Calculations on orthorhombic MgSc$_3$O (space group Cmmm) with optB86b-vdW yield a computed electronic band gap of 0.0 eV.
Calculations on orthorhombic SnSi$_2$O$_6$ (space group C222) (+2.4% equibiaxial strain in (001)) with r2SCAN yield a computed E$_g$ (direct) of 3.995 eV.
With LDA, we obtain for orthorhombic SrBi$_2$S$_4$ (space group Cmcm) (remark: doubtful: it includes the strain energy of another functional's geometry) a ΔE relative to R3m of -186.3 meV atom⁻¹.
With B3LYP, we obtain for rutile TiO$_2$ a computed E$_g$ (direct) of 3.594 eV. In the lab, TiO2 (P42/mnm) shows a smallest direct gap of 3.2 eV (rutile).